Computed values

Within r2SCAN, MnHfN2 [I4_1/amd] is found to have a Mn atomic magnetic moment μ(Mn) of 3.87 μB and a N atomic magnetic moment μ(N) of 0.11 μB.

Within r2SCAN+rVV10, Rb4NpPu3S8 [R-3m] is found to have a Np atomic magnetic moment μ(Np) of 3.64 μB and a Pu atomic magnetic moment μ(Pu) of 4.77 μB.

NaAgRhCl6 [P-31c] was studied in r2SCAN, where its Ag atomic magnetic moment μ(Ag) equals 0.13 μB, its Rh atomic magnetic moment μ(Rh) equals 0.40 μB and its Cl atomic magnetic moment μ(Cl) equals 0.06 μB.

Ca2CrVO7 [Cm] was studied in r2SCAN+U, where its Cr atomic magnetic moment μ(Cr) equals 0.76 μB.

Sr4Ca5 [I4/mmm] was studied in r2SCAN, where its Sr atomic magnetic moment μ(Sr) equals 0.06 μB.

NbNiB3 [Cmcm] was studied in r2SCAN, where its Ni atomic magnetic moment μ(Ni) equals 0.14 μB.

Ba8PtAu2In [P2/m] was studied in r2SCAN, where its In atomic magnetic moment μ(In) equals 0.09 μB.

Cs3NaSc2Cl9 [P-3m1] was studied in r2SCAN+rVV10, where its Sc atomic magnetic moment μ(Sc) equals 0.33 μB.